Calculated properties

r2SCAN+rVV10 shifted to the HSE06 gap predicts that C₁₁H₁₈BNO₅ in P2₁, no. 4 has a refractive index at long wavelengths of 1.66, an electronic permittivity of 2.75, a refractive index at 589 nm of 1.68, a birefringence at long wavelengths of 0.168, a birefringence at 589 nm of 0.186 and a Abbe number of 33.
r2SCAN+U shifted to the HSE06 gap predicts that CsCr₂ThO₈ in P1̄, no. 2 has a refractive index at long wavelengths of 1.87, an electronic permittivity of 3.51, a refractive index at 589 nm of 2.18, a birefringence at long wavelengths of 0.033, a birefringence at 589 nm of 0.341 and an onset of direct absorption at 1 per μm of 2.13 eV.
r2SCAN shifted to the HSE06 gap predicts that K₃NbF₈ in P6₃mc, no. 186 has a refractive index at long wavelengths of 1.50, an electronic permittivity of 2.26, a refractive index at 589 nm of 1.52, a birefringence at long wavelengths of 0.009, a birefringence at 589 nm of 0.009 and a Abbe number of 67.
As measured, LaSF (P4/nmm) has a refractive index of 2.06 (at 589 nm, middle principal value). r2SCAN shifted to the HSE06 gap gives LaSF in Pnma a refractive index at long wavelengths of 2.09, an electronic permittivity of 4.35, a refractive index at 589 nm of 2.16, a birefringence at long wavelengths of 0.122, a birefringence at 589 nm of 0.139 and a Abbe number of 19.